Computed values

a-InGaZnO (In:Ga:Zn = 4:2:3) with one O atom replaced by N, charge +1, as N bonded to an O, with O bonded to Ga at 1.96 Å, Zn at 1.97 Å, Ga at 2.35 Å, and N bonded to Ga at 1.90 Å, In at 2.16 Å, In at 2.36 Å, Zn at 2.49 Å
functional: r2SCAN
remark: a learned potential made the glass
R_O-N: 1.576 Å
highest defect-mode frequency in the harmonic, fixed-host approximation: 718 cm-1
net charge on that O (Bader partitioning): -0.92 e
net charge on that N (Bader partitioning): -0.93 e